According to r2SCAN+rVV10, RbTlS$_3$ (P2$_1$, No. 4) has an average electron effective mass of 0.95 m0.
At the r²SCAN level, CrFe$_3$P$_4$ (Pm, No. 6) shows a bulk elastic modulus of 161 GPa.
At the r2SCAN+rVV10 shifted to the HSE06 gap level, RbNaLiBr$_3$ (C2/m, No. 12) shows a long-wavelength index of refraction of 1.66, a high-frequency dielectric constant ε$_∞$ of 2.74, a refractive index n (λ = 589 nm) of 1.68, a double refraction at long wavelengths of 0.014, a Δn(589 nm) of 0.015 and an Abbe number V$_d$ of 38.
At the r2SCAN+U level, Na2PbUCl8 (P2/m) shows an average partial charge on sodium by Bader partitioning of 0.89 e, an average partial charge on lead by Bader partitioning of 1.36 e, an average partial charge on uranium by Bader partitioning of 2.46 e and an average partial charge on chlorine by Bader partitioning of -0.70 e.